[DFT (r2SCAN)] amorphous phase of In-Ga-Zn-O with 5:1:3 cation stoichiometry, In atom (with a share of the trapped electrons; neighbours O at 2.16, 2.33, 2.41 and 2.51 Å; nearest metal In at 2.86 Å; 2.0 Å from the defect) at an O vacancy holding one H (charge -1; as H on metal; the missing O was bonded to 3 In and 1 Zn; nearest metals In at 2.0 Å, In at 2.0 Å, Zn at 2.3 Å, In at 2.5 Å and In at 3.7 Å) (remark: not checked against measurements; a learned potential made the glass; it may ionize in a larger cell; metals trap two of the electrons, and in HSE06 such forms are almost never as stable as charge +1; without the cell's charged background, about 0.2 eV higher per unit of positive charge; with the core hole its sign may differ): initial-state In 1s core-level binding energy shift relative to the In average in the defect-free film = 0.38 eV, ΔE_B(In 1s, initial state) with respect to the same site in the defect-free cell = 0.12 eV